{"compound": "subsurface interstitial H in stepped Rh(211)", "system": "9.9 H/nm² adlayer (7 per cell), weakest-bound atom placed in its most stable position at most 2.15 Å beneath the surface, all others adsorbed", "method": "RPBE on rescaled rev-vdW-DF2 geometries", "remark": "the same calculation in rev-vdW-DF2 missed its lab check on pure metals", "energy relative to adsorbed H [eV]": 0.53}